DFT results

crystal; case; functional; remark; ΔE of the final state (reference: passivated site alone at q = 0 and free H2) [eV]
•N≡Si2Al center near the Si3N4 interface with polar Al0.25Ga0.75N surfaces; 1.2 Å into the amorphous Si3N4 from interface 1, the metal face, (0001), of Al0.25Ga0.75N against Si3N4, total charge 0, reaction: N-H + H′2 → N-H′ + HH′; RPBE; "one path at one site in one model; an end point may not be fully relaxed; the path dips below its end; not checked against measurements"; 1.54